Computed values

compound, space group, theory, result
Ba2H2Br3Cl, Pm, N12, "direction-averaged hole mass mh (harmonic mean) 1.169 m_e; highest Gamma-point phonon wavenumber of the calculated cell 4407 cm^-1; energy of mixing ΔE_mix (reference states: BaHBr₂ and BaHCl₂, both in space group P2/m) 6.980 meV/atom"
ZnGaAlSe₃Te, "P1, #1", r2SCAN, direction-averaged hole mass mh (harmonic mean) 0.370 m_e